With r2SCAN+rVV10, we obtain for γ-InSe (R3m) with P on 6.25% of the Se sites (1.1×10²¹ cm⁻³) (bulk layered crystal, periodic array of neutral dopants, site beside 3 In (in its layer's lower half, along z), at the undoped r2SCAN+rVV10 lattice, site symmetry 3m) (remark: not checked against measurements; another form is close in energy, and other methods may prefer it) a linear lattice strain per dopant density of -3.56 Å³ and a theoretical change in the band gap from the dopants' lattice strain alone of -0.194 eV.